compound	case	functional	remark	result
amorphous SiO2 with an OH coverage of 4.1 nm⁻²	etch step (*O)2SiF2 + HF(g) → (*O)SiF3 + *OH (HF breaking the Si-O back bond, with a neighbouring group of the surface as the proton's relay), initial Si site coordination: 2 F at 1.58/1.58 Å + 2 O at 1.59/1.61 Å, A_cell = 1.45 nm²	HSE06-D3(BJ)//r2SCAN+rVV10	r2SCAN+rVV10 missed its lab check on barriers; one patch of a glass that a learned potential made; one site of one small amorphous model; the surface is metastable, as it has a lower form	reverse reaction barrier 2.24 eV
AlN(10-10), with one F on each top Al and one H on each top N	etch step *Al + *NH2 + HBr(g) → *Al-Br + NH3(g) (HBr turning NH2 into NH3; once the site has reacted with 1 HBr), 0.93 nm² cell	HSE06-D3(BJ)//r2SCAN+rVV10	not checked against measurements; a higher saddle may lie on the way; a lower path may exist; includes the relief of any strain from the step before; the reference surface relaxed to a lower form; the saddle covers only a later part of the step; the saddle covers only part of the step	reverse activation energy relative to the adsorbed products 0.07 eV